Calculated properties

unsupported (011) nanosheet comprising 6 cationic layers of orthorhombic Pca21-ZrO2, polar axis c, with 1 × (OH⁻ added on the positive face and H⁺ added on the negative face) per 38 Å² cell | r2SCAN+rVV10 (remark: not checked against measurements) | interlayer separation Δz between cation planes 1 and 2 (plane 1 at the positive polar surface) 1.387 Å | interlayer separation Δz between cation planes 2 and 3 (plane 1 at the positive polar surface) 2.001 Å | interlayer separation Δz between cation planes 3 and 4 (plane 1 at the positive polar surface) 1.720 Å | interlayer separation Δz between cation planes 4 and 5 (plane 1 at the positive polar surface) 1.904 Å | interlayer separation Δz between cation planes 5 and 6 (plane 1 at the positive polar surface) 1.607 Å
a free-standing (-111) film of 5 cation layers cut from monoclinic (P21/c) Hf0.5Zr0.5O2, Hf and Zr in alternate planes, with 5 H2O taken up on each face per 44 Å² cell | r2SCAN+rVV10 (remark: not checked against measurements; some molecules are loosely bound and turn easily; sensitive to the arrangement of H) | d_1,2 (cation layers numbered from the higher-E_vac surface) 3.144 Å | d_2,3 (cation layers numbered from the higher-E_vac surface) 3.153 Å | d_3,4 (cation layers numbered from the higher-E_vac surface) 3.155 Å | d_4,5 (cation layers numbered from the higher-E_vac surface) 3.146 Å
freestanding (010)-oriented film of θ-phase Al2O3 (C2/m, 9 cation layers thick), indexed on a 11.8 × 2.9 × 5.6 Å cell, bare | r2SCAN+rVV10 (remark: not checked against measurements) | mean interplanar spacing of cation planes 1 and 2 over both film surfaces, indexed from each surface inwards 1.454 Å | mean interplanar spacing of cation planes 2 and 3 over both film surfaces, indexed from each surface inwards 1.451 Å | mean interplanar spacing of cation planes 3 and 4 over both film surfaces, indexed from each surface inwards 1.458 Å | mean interplanar spacing of cation planes 4 and 5 over both film surfaces, indexed from each surface inwards 1.452 Å
unsupported (010) nanosheet comprising 8 cationic layers of orthorhombic Pca21-HfO2, polar axis c, with 2 H2O taken up on each face per 26 Å² cell | r2SCAN+rVV10 (remark: not checked against measurements) | mean interplanar spacing of cation planes 1 and 2 over both film surfaces, indexed from each surface inwards 2.300 Å | mean interplanar spacing of cation planes 2 and 3 over both film surfaces, indexed from each surface inwards 2.686 Å | mean interplanar spacing of cation planes 3 and 4 over both film surfaces, indexed from each surface inwards 2.325 Å | mean interplanar spacing of cation planes 4 and 5 over both film surfaces, indexed from each surface inwards 2.687 Å
6-cation-layer α-Ga2O3(10-10) slab (corundum, R-3c) in vacuum, indexed on a 5.0 × 5.0 × 13.4 Å cell, bare | r2SCAN+rVV10 (remark: not checked against measurements) | mean interplanar spacing of cation planes 1 and 2 over both film surfaces, indexed from each surface inwards 0.978 Å | mean interplanar spacing of cation planes 2 and 3 over both film surfaces, indexed from each surface inwards 1.746 Å | mean interplanar spacing of cation planes 3 and 4 over both film surfaces, indexed from each surface inwards 1.232 Å
free-standing (100)-cut slab of Pbca TiO2 (brookite) containing 6 layers of metal atoms, indexed on a 9.2 × 5.4 × 5.1 Å cell, with 4 H2O taken up on each face per 28 Å² cell | r2SCAN+rVV10 (remark: not checked against measurements) | mean interplanar spacing of cation planes 1 and 2 over both film surfaces, indexed from each surface inwards 2.326 Å | mean interplanar spacing of cation planes 2 and 3 over both film surfaces, indexed from each surface inwards 2.216 Å | mean interplanar spacing of cation planes 3 and 4 over both film surfaces, indexed from each surface inwards 2.353 Å
wurtzite AlN (10-10) slab model (space group P63mc, 6 cation layers, no substrate), 2×1 cell, with 2 HF taken up on each face per 31 Å² cell | r2SCAN+rVV10 (remark: not checked against measurements) | mean interplanar spacing of cation planes 1 and 2 over both film surfaces, indexed from each surface inwards 2.692 Å | mean interplanar spacing of cation planes 2 and 3 over both film surfaces, indexed from each surface inwards 2.687 Å | mean interplanar spacing of cation planes 3 and 4 over both film surfaces, indexed from each surface inwards 2.686 Å
unsupported ultrathin film of rutile-phase GeO2 (P42/mnm) consisting of 8 cation planes parallel to (100), bare | r2SCAN+rVV10 (remark: not checked against measurements) | mean interplanar spacing of cation planes 1 and 2 over both film surfaces, indexed from each surface inwards 2.201 Å | mean interplanar spacing of cation planes 2 and 3 over both film surfaces, indexed from each surface inwards 2.206 Å | mean interplanar spacing of cation planes 3 and 4 over both film surfaces, indexed from each surface inwards 2.202 Å | mean interplanar spacing of cation planes 4 and 5 over both film surfaces, indexed from each surface inwards 2.200 Å